{"compound": "MgGaAlSeSTe₂", "space_group": "P1", "system": "(010) in-plane biaxial strain of +1.5%", "method": "r2SCAN meta-GGA", "static dielectric constant": 9}
{"compound": "BaSeBr", "space_group": "Immm", "system": "uniaxial strain ε = -4.5% along [010]", "method": "DFT (PBEsol)", "static dielectric constant": 8}